DFT results

[r2SCAN meta-GGA] near-interface Ge vacancy in GeO2/Ge(001), Ge side of interface 1, 3.5 Å in, site bound to 4 Ge (remark: one site in one model; one charge is only metastable; not converged with the cell's size; the same calculation in HSE06 missed its lab check): transition level above valence band of Ge (-2/-3) = 0.57 eV